DFT results

AuAg$_2$Sn (No. 119), (100) face, 4.3 Å film
functional: GGA-PBEsol
remark: doubtful
density of states within about 0.2 eV of the Fermi energy: 0.373 states/eV per atom

HfSnPtS6 (P312), sheet, 2 layers
functional: HISS
CBM depth below vacuum: 4.75 eV

A15 Mo$_3$Ir, palladium incorporated on the molybdenum sublattice (Pd$_{Mo}$), 1 in 24
functional: r²SCAN
density of states within about 0.4 eV of the Fermi energy: 0.887 states/eV per atom

CoNiAs (No. 62), neutral antisite arsenic on the cobalt sublattice (As$_{Co}$), 24-atom cell
functional: r²SCAN
density of states within about 0.4 eV of the Fermi energy: 0.634 states/eV per atom

CsBeF$_3$ (No. 19), (100) face, 7.2 Å film
functional: HSE
CBM depth below vacuum: 0.56 eV

Rb$_2$PdH$_2$ (No. 139), (001) face, 12.7 Å film
functional: r²SCAN
CBM depth below vacuum: 0.41 eV

MnCN2 (R-3m), P substituting for N, 1 in 16
functional: MACE-MPA-0 (machine-learned potential)
substitution energy E$_{sub}$: 1.96 eV

ordered Mg$_{0.25}$Cd$_{0.5}$Zn$_{0.25}$S (No. 160), (11$\bar{2}$0) face, 10.0 Å film
functional: r²SCAN
computed electronic band gap: 2.52 eV